First-principles data

| crystal | space group | theory | electronic density of states at the Fermi level N(EF) [per eV per atom] |
|---|---|---|---|
| Rh5TiSc4 | P4/mmm, No. 123 | r2SCAN | 0.55 |
| ZrPd12Cu6 | R-3 | r2SCAN | 0.41 |